{"formula": "P replacing Si at the coincidence interface between tetragonal MoSi2 (110) and β-phase Si3N4 (0001)", "case": "lowest-energy site, one solute atom per 0.53 nm², 3:1 surface unit cell match, twist angle 29.9°, Si3N4 strain 3.1% and 2.8%", "xc": "r2SCAN meta-GGA", "remark": "an idealized interface, with no sites tried inside the Si3N4", "closest P-Mo separation at the solute atom [Å]": 2.43, "closest P-Si separation at the solute atom [Å]": 2.63, "q_Bader of the P solute [e]": -0.77, "P solute Voronoi volume [Å^3]": 13.3}